DFT results

With rev-vdW-DF2, we obtain for the reaction Mo(s) + MoCl4(g) → 2 MoCl2(s) (remark: this method missed its lab check, putting depositions too far uphill) a ΔE<sub>elec</sub> of reaction of -2.56 eV, a Δ<sub>r</sub>G at 200 °C, p<sub>i</sub> = 1 bar for every gas of -1.34 eV, a Δ<sub>r</sub>G at 300 °C, p<sub>i</sub> = 1 bar for every gas of -1.11 eV and a Δ<sub>r</sub>G at 400 °C, p<sub>i</sub> = 1 bar for every gas of -0.87 eV.

Calculations on an O atom (bonded to 1 In and 3 Zn; 3.64 Å from the defect) at interstitial H (charge -1; as a hydroxyl; nearest metals Zn at 2.3 Å, Zn at 2.4 Å, Zn at 2.5 Å, Zn at 2.7 Å and Zn at 2.9 Å) in amorphous In-Zn-O with In:Zn = 1:3 with r²SCAN (remark: not checked against measurements; a learned potential made the glass; it may ionize in a larger cell; metals trap two of the electrons, and in HSE06 such forms are almost never as stable as charge +1; includes a lasting rearrangement of the glass; without the cell's charged background, about 0.2 eV higher per unit of positive charge; with the core hole its sign may differ) yield an O 1s BE shift (initial state only) vs. mean O BE of the defect-free film of -0.04 eV and a defect-induced initial-state shift in the O 1s binding energy of the same atom of -0.01 eV.

With ωB97M-V//ωB97X-D3(BJ), we obtain for the gas-phase dissociation Ta(NEtMe)2⁺ (rearranged) → Ta(NEtMe)⁺ (rearranged) + NEtMe (remark: not checked against measurements; a ground state's spin is unsure) a D(0 K) of 4.90 eV.

With transition-state theory on r²SCAN+rVV10, we obtain for the reaction O-H* + GeH4 → O-GeH3* + H2 on amorphous HfO<sub>2</sub> surface with an OH density of 6.7 nm⁻² (10 Pa gas pressure, 1.19 nm² cell) (remark: this method missed its lab check on sticking probabilities; one patch of a glass that a learned potential made) a k<sub>B</sub> T² d ln k/dT for the reaction from the adsorbed state at 250 °C of 1.46 eV, a log10(ν / s⁻¹) of the reaction out of the adsorbed state at 250 °C of 10.3, a log10 of the rate constant from the adsorbed state in s⁻¹ at 250 °C of -3.7, a decadic logarithm of the reverse reaction rate constant, k in s⁻¹, at 250 °C of -0.6 and a log10 of the reaction probability at 250 °C of -14.8.

Calculations on a gain peak (mostly the umbrella of CH3 bonded to Ga) in the infrared difference spectrum (after less before, reacting groups only, field normal to the surface, 20 cm-1 line width) of the step O-H* + GaMe3 → O-GaMe2* + CH4 on α-cristobalite SiO<sub>2</sub>(101) slab bearing 4.9 single silanols (≡Si-OH) per square nanometer of surface (lateral cell size 1.6 nm²) with r²SCAN+rVV10 (remark: such values missed their lab check in r2SCAN+rVV10; the product may have lower forms) yield a harmonic wavenumber of 1230 1/cm.

Calculations on the gas-phase dissociative ionization e⁻ + (SiMeCl2)2 → CH3SiCl2SiCl2CH2⁺ (rearranged) + H + 2 e⁻ (parent molecule: 1,1,2,2-tetrachloro-1,2-dimethyldisilane) with CCSD(T)//ωB97X-D3(BJ) (remark: not checked against measurements) yield a thermochemical threshold E<sub>th</sub>(0 K) of 10.15 eV.

Calculations on butylphosphonic acid adsorbed on clean Ru(0001) (lateral cell area: 1.01 nm²) with transition-state theory on rev-vdW-DF2//r²SCAN+rVV10 (remark: this method missed its lab check on desorption) yield an Arrhenius activation energy for molecular desorption (250 °C) of 1.44 eV, a log10[k<sub>des</sub>,mol (s⁻¹)] at 150 °C of 1.8, a log10[k<sub>des</sub>,mol (s⁻¹)] at 250 °C of 5.1, a log10[k<sub>des</sub>,mol (s⁻¹)] at 350 °C of 7.3 and a log10[k<sub>des</sub>,mol (s⁻¹)] at 450 °C of 8.9.

With binary-encounter-Bethe (BEB) theory on Hartree-Fock orbitals with an ωB97M-V threshold, we obtain for gaseous Ru(CO)(N2) (name: carbonyl(dinitrogen)ruthenium) (remark: not checked against measurements; Hartree-Fock's electronic state may differ from DFT's) a total electron-impact ionization cross section at 50 eV of 10.6 Å², a total electron-impact ionization cross section at 70 eV of 11.5 Å², a total electron-impact ionization cross section at 100 eV of 11.5 Å², a total electron-impact ionization cross section at 200 eV of 9.56 Å², a total electron-impact ionization cross section at 500 eV of 5.87 Å² and a total electron-impact ionization cross section at 1000 eV of 3.63 Å².

Calculations on rutile-phase TiO<sub>2</sub> ((111) thin film under 25% of the strain needed to match the RuO<sub>2</sub> lattice, space group C2/m, parent rutile axes a ≤ b, single-domain state at 0 K, strain held fixed) with r²SCAN+rVV10 with PBEsol's Born charges and ε∞ (remark: this method missed its lab check; its symmetry isn't settled; undoped rutile TiO2 comes out much too soft) yield a lowest principal static k-value of 168, an intermediate principal static dielectric constant of 296 and a largest principal zero-frequency dielectric constant of 401.

With HSE, we obtain for Na<sub>In</sub> in rhombohedral ZnInGaO<sub>4</sub> (indium gallium zinc oxide) (R3m) (atoms exchanged with reservoirs of the pure elements) (remark: not checked against measurements) a defect formation energy E^f for a mid-gap Fermi level of 3.70 eV, a favored charge state for the Fermi level at the gap center of -2 e, an E<sub>form</sub> at the VBM (q = 0) of 5.00 eV, an E<sub>form</sub> at the VBM (q = -1) of 5.79 eV and an E<sub>form</sub> at the VBM (q = -2) of 6.76 eV.

Calculations on the gas-phase ligand exchange BCl3 + SiH2I2 → BCl2I + SiH2ClI with PBE0-D3(BJ)//ωB97X-D3(BJ) (remark: not checked against measurements) yield a Δ‡H at 298 K (singlet PES, referenced to separated reactants) of 108.1 kJ mol⁻¹.

Calculations on an In atom (neighbours O at 2.08, 2.13, 2.13, 2.18, 2.25 and 2.49 Å; nearest metal Zn at 3.09 Å; 5.25 Å from the defect) at an O vacancy (charge +1; the missing O was bonded to 1 In and 2 Zn; nearest metals Zn at 1.8 Å, In at 2.1 Å, Zn at 2.5 Å, In at 3.5 Å and In at 3.5 Å) in amorphous In-Zn-O with In:Zn = 2:1 with HSE06 on r²SCAN geometries (remark: a learned potential made the glass; this form is never the stable one in HSE06) yield a l = 0 component of the spin population in the atom's PAW augmentation sphere of 0.001 electrons, an atomic p spin population (PAW sphere) of 0.001 electrons and a d-orbital spin population in the atom's PAW sphere of 0.000 electrons.

With r²SCAN+rVV10, we obtain for P21/c Hf<sub>0.5</sub>Zr<sub>0.5</sub>O<sub>2</sub> with 18.8% of the cations replaced by Fe, charge-balanced by O vacancies at 4.69% site concentration (zero external stress, random alloy modelled by one Hf<sub>13</sub>Zr<sub>13</sub>Fe<sub>6</sub>O<sub>61</sub> SQS) (remark: not checked against measurements; an electronic state is unsure) a shortest axis of the pseudocubic unit cell of 5.109 Å, a middle pseudocubic lattice parameter of 5.132 Å and a max(a<sub>pc</sub>, b<sub>pc</sub>, c<sub>pc</sub>) of 5.276 Å.

With r²SCAN+rVV10, we obtain for the reaction Mo(PhEt)2 → C16H19Mo* + H* (by C-H scission, on the surface's metal atoms; Mo(PhEt)2 = bis(ethylbenzene)molybdenum) at a full inhibitor layer of 3-hexyne (bound by hexyne → C6H9* + ½ H2; 2.8 per nm²), less one molecule per cell, on pristine (100) surface of TiN (lateral cell area: 1.78 nm²) (remark: not checked against measurements; a spectator ligand has slipped on or left its metal; a structure isn't fully relaxed) an adsorbed-product state energy with respect to the isolated reactants of 0.20 eV.

With scalar-relativistic ωB97M-V, we obtain for the lithium–copper neutral-atom pair in isolation (head-on impact, CM-frame energies, lowest electronic state obtained) (remark: not checked against measurements) a minimum approach distance at an energy of 1000 eV of 0.2633 Å and a minimum approach distance at an energy of 3000 eV of 0.1554 Å.

With LDA, we obtain for polar orthorhombic (Pca21) ZrO2 with Gd on 6.25% of the cation sites, Sc on 6.25% of the cation sites and compensating vacancies on 3.12% of the O sites (stress-free, one quasi-random Zr28Gd2Sc2O62 cell, uniform polarization reversal with oxygen crossing the cation planes, through Pbcm) (remark: the same calculation in r2SCAN+rVV10 missed its lab check; a more distorted form of the stress-free polar phase is lower; real films switch at far lower fields) an intrinsic switching field from the maximum slope of the energy path, forward of 16.6 MV/cm and a backward intrinsic coercive field (maximum-slope estimate from the switching path) of 17.1 MV/cm.

With r²SCAN, we obtain for an O atom (bonded to 1 Ga and 3 Zn; 2.91 Å from the defect) at an O vacancy (charge +2; the missing O was bonded to 2 Ga and 2 Zn; nearest metals Ga at 1.8 Å, Ga at 2.4 Å, Zn at 2.5 Å, Zn at 2.8 Å and Zn at 2.8 Å) in amorphous Ga-Zn-O with Ga:Zn = 1:1 (remark: such values missed their lab check; a learned potential made the glass; includes a lasting rearrangement of the glass) a ¹⁷O NMR quadrupolar coupling parameter C_Q of -2.23 MHz and a η<sub>Q</sub> of 0.25.

Calculations on Fe<sub>Hf</sub> in monoclinic HfZrO<sub>4</sub> (HZO) (Pc) (polar orthorhombic phase, Hf and Zr in alternate (001) planes, charge 0, spin 3, about C1 symmetry, nucleus: O with 1 Hf at 2.04 Å, 1 Fe at 2.07 Å and 1 Zr at 2.15 Å, 2.07 Å from the atom with the most spin) with HSE (remark: a lower, rearranged state exists) yield a PAW-sphere p spin population of the atom of 0.140 electrons.

Calculations on Br in place of one Ir atom 3.8 Å below the Ir(100) surface with rev-vdW-DF2 (remark: the real surface reconstructs, unlike this one) yield a height of the bromine atom over the uppermost atoms of the pristine surface of -3.52 Å, an off-site displacement of Br of 0.25 Å, a closest bromine–iridium contact distance of 2.65 Å, a q<sub>Bader</sub>(Br) of 0.03 e and a maximal displacement magnitude among host atoms of 0.09 Å.

Calculations on the Sb(SH)<sub>2</sub>⁺ + SH + 2e⁻ channel in electron ionization of gas-phase Sb(SH)<sub>3</sub> with ωB97M-V//ωB97X-D3(BJ) (remark: not checked against measurements) yield a thermochemical threshold E<sub>th</sub>(0 K) of 9.84 eV.

With transition-state theory on RPBE with r²SCAN+rVV10's prefactor, we obtain for a single Ru adatom on Ta(1 ML, pseudomorphic)/Mo(110) (remark: not checked against measurements; the added element's arrangement is assumed) a per-path rate constant for hopping in the lowest-barrier direction at 25 °C of 5.7 s⁻¹, a per-path rate constant for hopping in the lowest-barrier direction at 100 °C of 1200 s⁻¹, a per-path rate constant for hopping in the lowest-barrier direction at 250 °C of 520000 s⁻¹ and a per-path rate constant for hopping in the lowest-barrier direction at 400 °C of 1.5e+07 s⁻¹.

With r²SCAN, we obtain for Ge on In's site next to Si on In's site in bixbyite In2O3 (Ia-3) (charge +2, on the In site with 6 O at 2.13 to 2.23 Å) (remark: such values missed their lab check) an O 1s binding energy shift relative to defect-free bulk in the initial-state approximation (single atom 1.3 Å from the defect centre) of 0.62 eV, an O 1s binding energy shift relative to defect-free bulk in the initial-state approximation (single atom 1.5 Å from the defect centre) of 0.62 eV, an O 1s binding energy shift relative to defect-free bulk in the initial-state approximation (single atom 2.3 Å from the defect centre) of 0.82 eV, an O 1s binding energy shift relative to defect-free bulk in the initial-state approximation (single atom 2.5 Å from the defect centre) of 0.80 eV, an O 1s binding energy shift relative to defect-free bulk in the initial-state approximation (single atom 2.6 Å from the defect centre) of 1.00 eV and an O 1s binding energy shift relative to defect-free bulk in the initial-state approximation (single atom 2.7 Å from the defect centre) of 1.14 eV.

With B2GP-PLYP-D3(BJ)//ωB97X-D3(BJ), we obtain for the gas-phase dissociation HfEtCl3 → HfEtCl2 + Cl (remark: not checked against measurements) a BDE at 0 K of 5.49 eV.

With ωB97M(2) with measured sublimation enthalpies and rev-vdW-DF2's formation energy of the solid, we obtain for the reaction Ti(CH3CH(CH3)O)4(g) + 2 SiCl4(g) + 2 H2(g) → TiSi2(s) + 4 CH3C(CH3)O(g) + 8 HCl(g) (remark: the same calculation in ωB97M-V missed its lab check) a ΔH<sub>r</sub> at 298 K of 10.65 eV.

Calculations on monoclinic nickel bismuth sulfide (Ni<sub>3</sub>Bi<sub>2</sub>S<sub>2</sub>) (C2/m) (r²SCAN geometry, cell setting with c < b < a) with LAK + Boltzmann transport with a constant mean free path (remark: the same calculation in r2SCAN missed its lab check) yield a Hall carrier concentration n<sub>H</sub> at 295 K (from the magnitude of the mean R<sub>H</sub>) of 3.51 ×10²² cm⁻³ and a Hall-effect mobility at 295 K per nm of carrier mean free path of 0.820 cm² V⁻¹ s⁻¹.

Calculations on the gas-phase reaction Y(OtBu)3 → Y(OH)(OtBu)2 + Me2C=CH2 with PBE0-D3(BJ) (remark: not checked against measurements) yield an enthalpy of activation at 298 K (one step) of 267.0 kJ mol⁻¹ and a ΔS‡ (298 K, 1 bar), one step of -4 J/(mol K).

With r²SCAN, we obtain for a Ga atom (neighbours O at 1.82, 1.84, 1.85 and 1.85 Å; nearest metal Ga at 3.09 Å; 3.67 Å from the defect) at an O vacancy holding one H (charge 0; as H on metal; the missing O was bonded to 3 Ga; nearest metals Ga at 1.6 Å, Ga at 1.8 Å, Ga at 2.3 Å, Ga at 3.4 Å and Ga at 3.5 Å) in amorphous Ga-Zn-O with Ga:Zn = 5:1 (remark: a learned potential made the glass; this form is never the stable one in HSE06) a l = 0 component of the spin population in the atom's PAW augmentation sphere of 0.003 electrons, an atomic p spin population (PAW sphere) of 0.003 electrons and a d-orbital spin population in the atom's PAW sphere of 0.001 electrons.

With r²SCAN with HSE06 band edges, we obtain for Rh<sub>Ti</sub> in tetragonal perovskite BTO (growth conditions chosen to minimise the dopant's formation energy, chemical potentials of -0.9 eV (Rh) and -8.58 eV (Ti) referenced to the elements) (remark: the perfect host is probably unstable at 0 K; not checked against measurements) an E<sub>form</sub> at the VBM (q = +2) of -1.76 eV, an E<sub>form</sub> at the VBM (q = +1) of -0.90 eV, an E<sub>form</sub> at the VBM (q = 0) of 0.29 eV, an E<sub>form</sub> at the VBM (q = -1) of 1.63 eV, an E<sub>form</sub> at the VBM (q = -2) of 4.60 eV and a defect formation energy E^f for a mid-gap Fermi level of -0.02 eV.

Calculations on a neutral N vacancy in Ti2N (P42/mnm) (removed N referred to the pure element) with r²SCAN (remark: not checked against measurements) yield a ΔE<sub>f</sub> of 4.51 eV.

Calculations on the reaction GeH2(g) → GeH2* (addition to dangling bonds; the Ge atom bridges the two sites) at the two atoms of the upper terrace's last dimer (bare Si and bare Si) on stepped silicon (001)-(2×1) surface, rebonded SB edge structure, all other surface sites capped by H (4.73 nm² slab cell) with r²SCAN+rVV10 yield an interatomic distance of the shorter of the two new Ge-Si bonds after the reaction of 2.38 Å and a length of the longer of the two newly formed Ge–Si bonds in the product of 2.38 Å.

With PBEsol + transition-state theory with r²SCAN vibrations, we obtain for orthorhombic Al<sub>3</sub>Ni intermetallic (Pnma) (exactly stoichiometric) (remark: the same calculation in r2SCAN missed its lab check on diffusion in compounds; leaves out a mechanism that could be faster; a lower path may exist) an Arrhenius activation energy of the c-axis mass-transport diffusion coefficient of Al (not the tracer coefficient) at 300 °C of 1.93 eV, a lg D of Al parallel to c at 100 °C, mass-transport diffusivity rather than tracer diffusivity, D in cm² s⁻¹ of -27.3, a lg D of Al parallel to c at 300 °C, mass-transport diffusivity rather than tracer diffusivity, D in cm² s⁻¹ of -18.2 and a lg D of Al parallel to c at 400 °C, mass-transport diffusivity rather than tracer diffusivity, D in cm² s⁻¹ of -15.6.

Calculations on the gas-phase dissociative electron attachment e⁻ + SiH2(SMe) → SiH(SMe) + H⁻ with ωB97M-V//ωB97X-D3(BJ) (remark: not checked against measurements) yield a thermochemical threshold E<sub>th</sub>(0 K) of 1.35 eV.